Computed values

Task: estimate the r²SCAN result for monoclinic CaO5SiTi in C2/c.
Answer: dν/dP of the highest-wavenumber mode 5.8 cm-1/GPa, Gruneisen parameter of the highest phonon mode 0.77, lowest mode Grüneisen constant from 50 cm-1 upwards -2.1 and B_0 132 GPa
When CaO5SiTi (C2/c) is measured, the bulk modulus is 131.4 GPa (titanite A2/a, isothermal, high-pressure A2/a phase, fit to data above 3.6 GPa, K' fixed at 4, high-pressure X-ray diffraction).

Q: What does r²SCAN+rVV10 give for monoclinic O3V in C2/m?
A: The dν/dP of the highest-wavenumber mode is -1.6 cm-1/GPa, the Gruneisen parameter of the highest phonon mode is -0.01 and the B_0 is 12 GPa.